DFT results

Crystal  Symmetry  Case  Theory  Theoretical smallest direct gap [eV]
Mg2SSe  R-3m  (11-20) surface, 9.4 Å film  HSE06@PBE  2.054